Computed values

- clean Mo(110) surface, inhibitor layer of benzoic acid (bound by PhCOOH → C7H5O2* + ½ H2), 1.54 nm² cell, 0.7 molecules per nm²: r2SCAN+rVV10 work function Φ 4.44 eV
- initially bare Ru(0001), after adsorbing 5.3 F per nm², 0.76 nm² cell: rev-vdW-DF2//r2SCAN+rVV10 (remark: r2SCAN+rVV10 missed its lab check on level shifts) work function Φ 5.99 eV, ΔWF vs. unmodified surface 0.76 eV
- Cu(110) + 16.7 F/nm² (adsorbed on the bare surface), 0.72 nm² cell: r2SCAN+rVV10 (remark: a rebuilt layer, which a real surface needn't reach; this method missed its lab check on level shifts) work function Φ 6.35 eV, ΔWF vs. unmodified surface 1.81 eV
- rhodium (211) substrate carrying an adsorbed layer of atomic boron, 1.07 nm² cell: rev-vdW-DF2 (remark: the surface itself rearranges) work function at a coverage of 23.4 per nm² 5.64 eV, adsorbate Bader charge, averaged over the adlayer, at 23.4 adsorbates/nm² 0.09 e
- surface-bound CH2CHCHCH2 on the (111) facet of iridium, 1.03 nm² cell: rev-vdW-DF2 (remark: a forced packing, past saturation) work function at a coverage of 4.8 per nm² 4.16 eV, adsorbate Bader charge, averaged over the adlayer, at 4.8 adsorbates/nm² -0.31 e
- OH adlayer on the Mo/Si-terminated (110) surface of tetragonal MoSi2, 1.25 nm² cell: rev-vdW-DF2 (remark: at best metastable in rev-vdW-DF2; lies above a mixture of thinner and denser layers in rev-vdW-DF2) work function at a coverage of 12.0 per nm² 4.92 eV, adsorbate Bader charge, averaged over the adlayer, at 12.0 adsorbates/nm² -0.71 e
- a rearranged form of bare C54-TiSi2(001), after adsorbing 5.1 H per nm², 1.57 nm² cell: r2SCAN+rVV10 work function Φ 4.59 eV, ΔWF vs. unmodified surface 0.08 eV
- PF3 adsorbed on Al/Ru-terminated RuAl(110), 1.01 nm² cell: rev-vdW-DF2 (remark: a forced packing, past saturation) work function at a coverage of 6.9 per nm² 6.02 eV, adsorbate Bader charge, averaged over the adlayer, at 6.9 adsorbates/nm² -0.13 e
- CoSi2 [Fm-3m, no. 225], freestanding 3.07 nm (111) film, 30 atomic layers, both faces Si-terminated and cut 0.77 Å above the next Co layer, with 8.2 O atoms/nm² adsorbed in an ordered layer on the top face: PBEsol on rescaled r2SCAN geometries (remark: this method missed its lab check on elements' work functions) mean work function φ (upper and lower surfaces) 6.03 eV
- NiSi [Pnma, no. 62], freestanding 3 nm (010) film, 18 atomic layers: PBEsol on rescaled r2SCAN geometries (remark: this method missed its lab check on elements' work functions) work function 4.85 eV
- an adlayer of SiH3 on W(110), 1.14 nm² cell: rev-vdW-DF2 (remark: at best metastable in rev-vdW-DF2) work function at a coverage of 5.3 per nm² 4.46 eV, adsorbate Bader charge, averaged over the adlayer, at 5.3 adsorbates/nm² -0.44 e, work function at a coverage of 6.1 per nm² 4.36 eV, adsorbate Bader charge, averaged over the adlayer, at 6.1 adsorbates/nm² -0.39 e, work function at a coverage of 7.0 per nm² 3.73 eV, adsorbate Bader charge, averaged over the adlayer, at 7.0 adsorbates/nm² -0.40 e